DFT-PBEsol run on Q³ α-cristobalite SiO2(101) surface (4.9 SiOH nm⁻²), band of the O-H stretch of hydrogen-bonded OH bonded to Si (the lower in wavenumber of 2 such; one mode per cell) at the reacting site after the step O-H* + Hf(OiPr)4 → O-Hf(OiPr)3* + iPrOH, 1.6 nm² supercell (remark: not checked against measurements; another conformer than in r2SCAN+rVV10; the product may have lower forms; rough, from few k-points) finished: infrared intensity (per cell, summed over both in-plane directions) = 1700 km/mol
ωB97X-D3(BJ) run on ligand-exchange pathway from SiHCl2CH2CH3 + Zn(C2H5)2 to SiCl2(CH2CH3)2 + ZnH(C2H5) in the gas phase finished: Si-H distance (reacting bond in the first reactant) = 1.48 Å, Si-H Mayer bond order (reacting bond in the first reactant) = 0.95, Hirshfeld charge on the Si in the first reactant = 0.36 e, Zn-C distance (reacting bond in the second reactant) = 1.96 Å, Zn-C Mayer bond order (reacting bond in the second reactant) = 0.97, Hirshfeld charge on the Zn in the second reactant = 0.48 e
B2GP-PLYP-D3(BJ)//ωB97X-D3(BJ) run on gas-phase dissociative ionization e⁻ + MgCp(SiMe3) → Mg(SiMe3) + Cp⁺ + 2 e⁻ (remark: not checked against measurements) finished: thermochemical threshold energy at 0 K = 11.83 eV
DFT-HSE06 run on V_O defect in the interface region of a-HfO2 on a-Al2O3, d_int = 1.9 Å (in a-Al2O3, from interface #1) (remark: one site in one model; shallow levels aren't counted; a lower structure may be missing) finished: stable charge with the Fermi level at the VBM of amorphous HfO2 = 2 e, stable charge with the Fermi level at the CBM of amorphous HfO2 = 0.00 e
r2SCAN+rVV10 run on cluster of 3 Fe atoms on Mo(110) precovered with 0.5 ML of O at threefold sites in a (2×1) pattern, most stable structure found, including reactions with the surface (remark: it reacts with the surface, and a lower structure may well be missing; its magnetic state differs between methods) finished: shortest Fe-Fe distance within the cluster = 2.40 Å, shortest distance to a surface O atom = 1.82 Å, net Bader charge on the cluster = 2.06 e, net Hirshfeld spin moment on the cluster = 8.8 μB, adhesion energy against the free cluster frozen in this shape (positive if bound) = 8.16 eV
optB86b-vdW on r2SCAN geometries run on TiSi [Pnma, #62], Nb_Si defect (remark: not checked against measurements) finished: solution energy (against bulk Nb and bulk Si) = 3.21 eV
DFT-r2SCAN run on CoSi [P213], N trapped at a vacancy of Si, N next to 3 Co finished: vibrational energy ħω of N in the fixed host (lowest of three modes) = 53 meV, vibrational energy ħω of N in the fixed host (middle of three modes) = 53 meV, vibrational energy ħω of N in the fixed host (highest of three modes) = 65 meV
binary-encounter-Bethe (BEB) theory on Hartree-Fock orbitals with an ωB97M-V threshold run on gaseous SnF4(OMe2), name: (dimethyl ether)tetrafluorotin (remark: this method missed its lab check) finished: peak total electron-impact ionization cross section = 12.7 Å²